Within transition-state theory on ωB97M-V//r2SCAN+rVV10, the reaction OH* + BuNH2 → C4H10N* + H2O (BuNH2 = butylamine) on a-SiO2 with an OH site density of 4.1 sites/nm² (10 Pa gas pressure, 1.45 nm² cell) (remark: r2SCAN+rVV10 missed its lab check on sticking probabilities; a lower path may exist; one patch of a glass that a learned potential made; the slab has a lower form) is found to have a log10 of the net rate per site in s⁻¹ at 150 °C, ignoring competing reactions of -7.5, a log10 of the net rate per site in s⁻¹ at 250 °C, ignoring competing reactions of -6.0, a log10 of the net rate per site in s⁻¹ at 350 °C, ignoring competing reactions of -5.3 and a log10 of the net rate per site in s⁻¹ at 450 °C, ignoring competing reactions of -4.8.

The reaction [C2H3O2]* + WF6 → F* + [C2H3O2]WF5* at a full inhibitor layer of acetic acid (bound by AcOH + OH* → C2H3O2* + H2O; 5.4 per nm²) on amorphous Al2O3 with 7.2 OH per nm² (1.11 nm² cell, gas at 10 Pa) was studied in transition-state theory on ωB97M-V//r2SCAN+rVV10 (remark: not checked against measurements; an unconfirmed saddle; one patch of a glass that a learned potential made; other bonds change too; the product can fall back, so it assumes a further step that takes 1 s; the reference layer relaxed to a lower form; the slab has a lower form; with estimated vibrations), where its log10 of the net rate per site in s⁻¹ at 250 °C, ignoring competing reactions equals -15.3, its log10 of the net rate per site in s⁻¹ at 400 °C, ignoring competing reactions equals -14.8 and its log10 of the net rate per site in s⁻¹ at 550 °C, ignoring competing reactions equals -14.5.

Within transition-state theory on optB88-vdW//r2SCAN+rVV10, the reaction [CH3S]* + Ru(EtCp)2 → EtCp* + [CH3S]Ru(EtCp) (Ru(EtCp)2 = bis(ethylcyclopentadienyl)ruthenium) at a full inhibitor layer of methanethiol (bound by MeSH → CH3S* + ½ H2; 6.3 per nm²), less one molecule per cell, on bare Ru(0001) slab (10 Pa gas pressure, 1.57 nm² cell) (remark: not checked against measurements; no saddle was found; the products lie above the transition state; with estimated vibrations) is found to have a log10 of the net rate per site in s⁻¹ at 150 °C, ignoring competing reactions of -38.5, a log10 of the net rate per site in s⁻¹ at 250 °C, ignoring competing reactions of -30.6 and a log10 of the net rate per site in s⁻¹ at 350 °C, ignoring competing reactions of -25.2.

Within transition-state theory on r2SCAN+rVV10, the reaction Hf(NMe2)4 → Hf(NMe2)3* + NMe2* (Hf(NMe2)4 = tetrakis(dimethylamido)hafnium) at a full inhibitor layer of 1,3-diisopropylimidazol-2-ylidene (bound by IiPr → C9H15N2* + ½ H2; 1.3 per nm²) on bare W(110) slab (10 Pa gas pressure, 1.48 nm² cell) (remark: not checked against measurements; from a constrained structure, not a true saddle; the product can fall back, so it assumes a further step that takes 1 s; the top may be a constrained point on the way into the layer; with estimated vibrations) is found to have a log10 of the net rate per site in s⁻¹ at 150 °C, ignoring competing reactions of -5.0, a log10 of the net rate per site in s⁻¹ at 250 °C, ignoring competing reactions of -7.8 and a log10 of the net rate per site in s⁻¹ at 350 °C, ignoring competing reactions of -9.7.